Calculated properties

## F at a subsurface interstitial site of Al-terminated θ-CuAl2(001), F areal density 1.4 nm⁻², energetically preferred site in the top 2.15 Å of the solid
RPBE on rescaled rev-vdW-DF2 geometries results
remark: the same calculation in rev-vdW-DF2 missed its lab check on pure metals; reference state: not fully relaxed
energy relative to F on the surface: 1.74 eV